[DFT-LDA] ordered Sn1.5Ge0.5C in P3m1, (11-20) slab, t_film = 3.7 Å: ionization potential = 4.94 eV